When bis(ethylcyclopentadienyl)ruthenium adsorbed on a full inhibitor layer of phenol (bound by phenol → C6H5O* + ½ H2; 2.5 per nm²), less one molecule per cell, on clean Ru(0001) (lateral cell area 1.57 nm², under 10 Pa of gas) is calculated with transition-state theory on r²SCAN+rVV10 (remark: not checked against measurements; with estimated vibrations), the log10 of the fractional coverage of physisorbed or chemisorbed intact molecules in equilibrium with the gas at 250 °C, not counting reactions is -4.5.
When GaCl3 adsorbed on a full inhibitor layer of aniline (bound by aniline → C6H6N* + ½ H2; 4.5 per nm²) on TiN(100) (clean surface) (lateral cell area 1.78 nm², under 10 Pa of gas) is calculated with transition-state theory on r²SCAN+rVV10 (remark: not checked against measurements; its electronic state is in doubt; with estimated vibrations), the log10 of the fractional coverage of physisorbed or chemisorbed intact molecules in equilibrium with the gas at 250 °C, not counting reactions is -4.6.
When trimethylgallium adsorbed on a full inhibitor layer of (dimethylamino)trimethylsilane (bound by SiMe3(NMe2) + H* → SiC3H9* + C2H7N; 2.5 per nm²) on amorphous HfO2 with 6.7 OH per nm² (1.19 nm² cell, gas at 10 Pa) is calculated with transition-state theory on ωB97M-V//r²SCAN+rVV10 (remark: not checked against measurements; one patch of a glass that a learned potential made; with estimated vibrations), the log10 of the fractional coverage of physisorbed or chemisorbed intact molecules in equilibrium with the gas at 250 °C, not counting reactions is -7.8.
We ran transition-state theory on HSE06-D3(BJ)//r²SCAN+rVV10 on dicarbonyl(cyclopentadienyl)cobalt adsorbed on a full inhibitor layer of acetic acid (bound by AcOH + OH* → C2H3O2* + H2O; 0.7 per nm²) on model SiOCH: methylated a-SiO2, 2.8 Si-CH3 nm⁻², 1.4 OH nm⁻² (lateral cell area 1.45 nm², under 10 Pa of gas) (remark: not checked against measurements; one patch of a glass that a learned potential made; the slab may have a lower form; with estimated vibrations) and found that its log10 of the fractional coverage of physisorbed or chemisorbed intact molecules in equilibrium with the gas at 250 °C, not counting reactions is -6.7.
When (cyclopentadienyl)trimethoxohafnium adsorbed on a full inhibitor layer of acetylacetone (enol) (bound by Hacac → C5H7O2* + ½ H2; 2.7 per nm²), less one molecule per cell, on clean Cu(111) (lateral cell area 1.48 nm², under 10 Pa of gas) is calculated with transition-state theory on optB88-vdW//r²SCAN+rVV10 (remark: not checked against measurements; the inhibitors move aside, over an unknown barrier; with estimated vibrations), the log10 of the fractional coverage of physisorbed or chemisorbed intact molecules in equilibrium with the gas at 250 °C, not counting reactions is -9.3.
We ran transition-state theory on optB88-vdW//r²SCAN+rVV10 on H2 adsorbed on a full inhibitor layer of methanethiol (bound by MeSH → CH3S* + ½ H2; 8.1 per nm²) on clean W(110) (lateral cell area 1.48 nm², under 10 Pa of gas) (remark: r2SCAN+rVV10 missed its lab check on layers' densities and losses) and found that its log10 of the fractional coverage of physisorbed or chemisorbed intact molecules in equilibrium with the gas at 250 °C, not counting reactions is -7.8.